According to PBEsol, Si: the Si(001) surface with 2 N, 1 O and 1 H added, and 1 Si removed, structure 1cb5df has an E − E_initial of -1.04 eV.

According to PBEsol, HfO2: monoclinic HfO2 with 3 O added, in charge state −2, structure 551cdc has an E − E_initial of 0.06 eV.

According to PBEsol, GaN: the GaN(10−10) surface with 2 N and 4 H added, structure 6be60b has an E − E_initial of 0.00 eV.

According to PBEsol, SiC: 4H-SiC with 2 N and 1 Si added, structure 159e80 has an E − E_initial of -0.81 eV.